O-terminated diamond(001) covered by YB$_2$; r²SCAN with HSE06 band edges (remark: this method failed its lab check); electron Schottky barrier 4.72 eV; hole Schottky barrier 0.58 eV
hexagonal YSi$_2$(10$\bar{1}$0)/cubic MgO(100) contact; r²SCAN+rVV10 with HSE06 band edges (remark: this method failed a lab check: a barrier's change between two metals on one substrate); electron Schottky barrier 3.51 eV; hole Schottky barrier 3.19 eV